Calculated properties

At the GGA-PBEsol level, CuPtPO2 (space group No. 36) (remark: without LO-TO splitting) shows a highest Γ-point phonon frequency of 933 cm-1. At the DFT-LDA level, Pt6Ta7 (space group No. 166) shows a density of states within about 0.4 eV of the Fermi energy of 0.732 states/eV per atom. According to PET-OMAD-S (machine-learned potential), Ag3Hg4 (space group No. 139) has a second-order elastic constant C11 of 92.35 GPa, a second-order elastic constant C12 of 74.18 GPa, a second-order elastic constant C13 of 70.71 GPa, a second-order elastic constant C33 of 90.61 GPa and a second-order elastic constant C44 of -40.40 GPa. According to r²SCAN, BaMgNi5P2 (space group P4/mmm) (+1% uniaxial strain along [110], other dimensions held) has an avg. NN distance rNN of 2.382 angstrom, a minimum distance from Ba to its nearest neighbors of 3.432 angstrom and a longest Ba–neighbour distance in the first coordination sphere of 3.468 angstrom. According to r²SCAN, AlZn2Au4 (space group No. 139) (+2.4% equibiaxial strain in (001)) has a lattice parameter a of 6.152 angstrom, a unit-cell parameter c of 6.343 angstrom, a mass per unit volume of 13.08 g/cc, an avg. NN distance rNN of 2.692 angstrom, a minimum distance from Zn to its nearest neighbors of 2.692 angstrom and a longest Zn–neighbour distance in the first coordination sphere of 2.692 angstrom. When Cu3Al2 (phase not stated) is measured, the formation enthalpy is -26.2 kcal/mol (298 K). At the PET-OMat-S (machine-learned potential) level, Cu3Al2 (space group No. 166) shows a formation energy from the elements of -0.03 eV/atom. At the TPSS level, Al3IrTa2 (space group No. 194) (at 4 GPa) shows a density of states within about 0.4 eV of the Fermi energy of 0.511 states/eV per atom. At the r²SCAN level, CrVNb3N5 (space group No. 160) shows a magnetic moment of 0.41 μ_B/atom. According to GGA-PBEsol, PbBaTeO6 (space group No. 149) has a bulk modulus B0 of 82 GPa. According to DD-r2SCANH, Cs2AuRhF6 (space group Fm-3m) has a theoretical band gap of 3.89 eV. At the HSE03 level, In2ZnTi (space group No. 123) shows a density of states within about 0.2 eV of the Fermi energy of 0.291 states/eV per atom, a mean Fermi velocity ⟨vF⟩ of 6.704 10⁵ m/s, a Hill-averaged shear modulus GH of 52.17 GPa, a VRH Young's modulus of 131.4 GPa, a second-order elastic constant C11 of 166.7 GPa and a second-order elastic constant C12 of 50.21 GPa. According to LDA (VWN), AmNTe (space group No. 129) has a magnetic moment of 1.56 μ_B/atom. At the r²SCAN level, ScMo5 (space group C2/m) shows a bulk modulus B0 of 209 GPa. According to SOGGA, CdFeIr2 (space group Fm-3m) has a volume of 14.6 Å³/atom. At the HSE level, Cu2ZnGeS2Se2 (space group C2) shows a formation energy from the elements of -0.53 eV/atom. According to DFT-LDA, PtNbS2TeSe (space group No. 1) has a theoretical band gap of 0.00 eV.